formula, space group, system, functional, lowest Γ-point phonon frequency excluding acoustic modes (imaginary reported as negative) [cm^-1]
Na3In2GaO6, No. 12, using the Ag3In2GaO6 cell parameters, r2SCAN, -142.8
Pd7Zn, Fm-3m, -, PBEsol, 89.11